Q: What does rev-vdW-DF2 give for the band of the Si-H stretch of SiH bonded to Ge and two Si (one mode per cell) at the reacting site after the step H* + H* → H2(g) (at two bonded surface atoms (Ge-H and Ge-H)) on H-covered Si(110) (1.3 nm² cell) (remark: not checked against measurements; the product may have lower forms)?
A: The IR intensity per cell with the field normal to the surface is 10 km/mol.